Calculated properties

Task: estimate the LDA result for half-Heusler AlLiSi.
Answer: longitudinal speed of sound in a polycrystal 8.384 km/s, transverse speed of sound in a polycrystal 5.259 km/s and elastic Debye temperature 674.0 K

Task: estimate the GGA-PBEsol result for vacancy-ordered double perovskite Cs2TeCl6 (Fm-3m).
Answer: highest zone-centre vibration of the computed cell 279.4 cm⁻¹, Poisson's ratio (Hill average) 0.265, longitudinal speed of sound in a polycrystal 2.332 km/s, transverse speed of sound in a polycrystal 1.319 km/s and elastic Debye temperature 138.3 K